Simulation summary

Compound  System  Theory  Remark  Result
gaseous IrO⁺  quintet, cation of: iridium monoxide  ωB97X-D3(BJ)  -  vibrational zero-point energy 0.057 eV; harmonic vibrational wavenumber 918 cm⁻¹
gaseous GeH(OH)3⁻  doublet, anion of: trihydroxygermane  ωB97X-D3(BJ)  the ion is at best metastable  vibrational zero-point energy 1.286 eV; minimum harmonic frequency ω_min 178 cm⁻¹; maximum harmonic wavenumber ν̃_max 3881 cm⁻¹
gaseous Pd(hfac)2  name: bis(hexafluoroacetylacetonato)palladium  ωB97X-D3(BJ)  -  vibrational zero-point energy 3.749 eV
gaseous In(OEt)⁺  doublet, cation of: ethoxoindium  ωB97X-D3(BJ)  -  vibrational zero-point energy 1.795 eV
gaseous Sn(tBu)(NMe2)3⁺  doublet, cation of: (tert-butyl)tris(dimethylamido)tin  ωB97X-D3(BJ)  -  vibrational zero-point energy 10.015 eV
gaseous PhSH  name: benzenethiol  ωB97X-D3(BJ)  -  vibrational zero-point energy 2.744 eV
gaseous SiH2(NCO)⁺  singlet, cation of: dihydrido(isocyanato)silicon  ωB97X-D3(BJ)  -  vibrational zero-point energy 0.822 eV; maximum harmonic wavenumber ν̃_max 2439 cm⁻¹
gaseous Ta(OH)2⁺  triplet, cation of: dihydroxotantalum  ωB97X-D3(BJ)  a ground state's spin is unsure  vibrational zero-point energy 0.714 eV; minimum harmonic frequency ω_min 113 cm⁻¹; maximum harmonic wavenumber ν̃_max 3892 cm⁻¹
gaseous PtOF2⁻  doublet, anion of: difluorooxoplatinum  ωB97X-D3(BJ)  -  vibrational zero-point energy 0.157 eV
gaseous SiH2Me⁺  singlet, cation of: dihydrido(methyl)silicon  ωB97X-D3(BJ)  -  vibrational zero-point energy 1.408 eV; minimum harmonic frequency ω_min 61 cm⁻¹; maximum harmonic wavenumber ν̃_max 3175 cm⁻¹
gaseous Mo(CO)(NO)⁺  triplet, cation of: carbonyl(nitrosyl)molybdenum  ωB97X-D3(BJ)  -  vibrational zero-point energy 0.425 eV; minimum harmonic frequency ω_min 85 cm⁻¹; maximum harmonic wavenumber ν̃_max 2263 cm⁻¹
gaseous InH2F⁺  doublet, rearranged, cation of: fluorodihydridoindium  ωB97X-D3(BJ)  -  vibrational zero-point energy 0.382 eV
gaseous GaBr3⁻  doublet, anion of: gallium tribromide  ωB97X-D3(BJ)  -  vibrational zero-point energy 0.060 eV
gaseous FeF(CO)⁺  quintet, cation of: carbonylfluoroiron  ωB97X-D3(BJ)  -  vibrational zero-point energy 0.253 eV; minimum harmonic frequency ω_min 42 cm⁻¹; maximum harmonic wavenumber ν̃_max 2383 cm⁻¹
gaseous Sn(NEtMe)  name: (ethylmethylamido)tin  ωB97X-D3(BJ)  -  vibrational zero-point energy 3.008 eV
gaseous GeCl(NH2)2  name: diamidochlorogermanium  ωB97X-D3(BJ)  -  vibrational zero-point energy 1.443 eV; minimum harmonic frequency ω_min 155 cm⁻¹; maximum harmonic wavenumber ν̃_max 3671 cm⁻¹